DFT results

The reaction Si-N + HF → Si-F + H-N of one molecule with one Si-N bond in amorphous Si36N22C28H54 (SiCN:H, [H] = 39 at.%) (attack at Si bearing 1 N and 3 C, one 1.77 Å bond chosen as representative, leaving N attached to 3 Si with its other bonds 113° and 119° from it) was studied in r2SCAN on r2SCAN+rVV10 geometries (remark: barely checked against measurements; the glass is a bond-switching model; probably about 0.2 eV too low, to judge by coupled cluster on molecules; the highest of 2 saddles), where its transition-state energy (relative to the free gas and the empty glass) equals 1.00 eV and its activation barrier (from the molecule's lowest state beside the bond) equals 1.47 eV.
Within r2SCAN+rVV10, an O atom (in C3H11HfO6Ti; bonded to C, Ti and Hf) of the adsorbed product of the step Hf-O-H* + Ti(OMe)4 → Hf-O-Ti(OMe)3* + MeOH (earlier: HfCl4 binds at O-H and loses Cl as HCl, then H2O replaces the grafted group's Cl with OH, releasing HCl (three times)) on hydroxylated α-cristobalite SiO2(101) (single silanols, 4.9 OH/nm²) (0.61 nm⁻² coverage) (remark: the product may have lower forms) is found to have a bond length O-C of 1.42 Å, a bond length O-Ti of 1.90 Å, a bond length O-Hf of 2.26 Å and a height above the adsorbate-free surface's top heavy atom of 2.9 Å.